When a Mo vacancy near the interface of amorphous HfO2 on monolayer MoS2 (3.1 Å into the monolayer MoS2 from interface 2, at a site bonded to 6 S) is calculated with r2SCAN+rVV10 (remark: one site in one model; the carrier is trapped on other atoms nearby; not converged with the cell's size; the same calculation in HSE06 missed its lab check), the Fermi level at the +1/-1 charge-state crossover, relative to the monolayer MoS2 VBM is 0.75 eV, the Fermi level at the -1/-2 charge-state crossover, relative to the monolayer MoS2 VBM is 1.19 eV and the Fermi level at the -2/-3 charge-state crossover, relative to the monolayer MoS2 VBM is 1.64 eV. We ran HSE06+D3(BJ) on an O vacancy near the interface of an amorphous SiO2 layer on a MoS2 monolayer (distance to interface 2 = 6.5 Å, in a-SiO2, Si coordination number 2) (remark: one site in one model; one charge is only metastable; includes a wider rearrangement of the stack; this method missed its lab check) and found that its Fermi level at the +2/0 charge-state crossover, relative to the monolayer MoS2 VBM is -0.69 eV, its (+2/0) transition level below the conduction band minimum of monolayer MoS2 is 2.81 eV, its trap energy ET − EV for the +2/0 transition, with respect to the a-SiO2 valence band is 2.05 eV and its E_CBM(a-SiO2) − ε(+2/0) is 5.42 eV.